DD-r2SCAN predicts that interstitial F in alpha-quartz SiO2 (P3221) (in its lowest form at each charge) (remark: not checked against measurements) has a defect relaxation volume for q = 0 of 28.6 Å³.
DFT-PBEsol predicts that interstitial O in Al (Fm-3m) (in the lowest form on its migration path) (remark: this method missed its lab check) has a trace of the relaxation volume tensor of 8.6 Å³.
DFT-PBEsol gives the vacancy-molybdenum pair (V$_{\mathrm{Co}}$–Mo$_{\mathrm{Co}}$) in fluorite-type cobalt disilicide (in the lowest-energy configuration along its migration path) (remark: not checked against measurements) a trace of the relaxation volume tensor of 5.1 Å³.
DFT-r2SCAN gives interstitial hydrogen in silver (Ag) (in the lowest-energy configuration along its migration path) (remark: a rival form or path lies close; the same calculation in PBEsol missed its lab check) a trace of the relaxation volume tensor of 3.3 Å³.
DFT-r2SCAN predicts that a lutetium-on-silicon antisite defect in lutetium monosilicide (LuSi) (Cmcm, #63) has a relaxation volume in a 192-site supercell of 18.4 Å³, a distance from the point-defect atom to the closest silicon atom of 2.69 angstrom, a distance of the Lu defect atom from the centre of its site of 0.20 angstrom and a net atomic charge of the Lu defect atom from Bader analysis of 0.07 e.
DD-r2SCAN predicts that iron replacing titanium in anatase titanium dioxide (I4$_1$/amd, #141) (lowest formation energy configuration for each q) (remark: not checked against measurements) has a relaxation volume of the defect with charge -2, electron chemical potential at the VBM of 4.5 Å³ and a V$_{rel}$ (q = -2, E$_F$ = CBM) of 5.0 Å³.
DFT-r2SCAN predicts that the silicon-nitrogen pair (Si$_{\mathrm{Hf}}$–N$_{\mathrm{O}}$) in ferroelectric orthorhombic hafnium oxide (lowest formation energy configuration for each q) (remark: not checked against measurements) has a relaxation volume of the defect with charge -1, electron chemical potential at the VBM of 3.8 Å³, a V$_{rel}$ (q = -1, E$_F$ = CBM) of 2.0 Å³, a formation energy shift per percent of tensile biaxial (001) strain, q = -1, at E$_F$ = E$_V$ of -105 meV/% and a formation energy strain slope, uniaxial tension ∥ [100], q = -1, E$_F$ − E$_{VBM}$ = 0 of -42 meV/%.
DFT-HSE06 predicts that the hydrogen-hydrogen pair (H$_{\mathrm{i}}$–H$_{\mathrm{i}}$) in 4H-silicon carbide (P6$_3$mc, #186) (lowest formation energy configuration for each q) (remark: not checked against measurements) has a defect relaxation volume for q = 0 of 4.4 Å³, a slope of the defect formation energy versus biaxial strain in the (001) plane (tensile positive) for charge state 0 of -130 meV/% and a strain coefficient of the formation energy for uniaxial stress along [100], tension positive, charge state q = 0 of -51 meV/%.